1. Nb on Ru's site in amorphous Ru50Zr50, mean over sites: RPBE on r2SCAN geometries (remark: not checked against measurements; a learned potential made the glass; some hops differ from the host atom's; sites were chosen for an easy hop of the host's atom) impurity–vacancy binding energy with a neighboring V_Ru (positive values mean attraction) -0.31 eV
2. Ta on Ru's site in amorphous Ru37Ta37N26, mean over sites: RPBE on r2SCAN geometries (remark: not checked against measurements; a learned potential made the glass; only 1 site gave a value; sites were chosen for an easy hop of the host's atom) impurity–vacancy binding energy with a neighboring V_Ru (positive values mean attraction) 0.10 eV
3. K on Ru's site in amorphous Ru50Zr50, mean over sites: r²SCAN (remark: not checked against measurements; a learned potential made the glass; some hops differ from the host atom's; sites were chosen for an easy hop of the host's atom) impurity–vacancy binding energy with a neighboring V_Ru (positive values mean attraction) 1.07 eV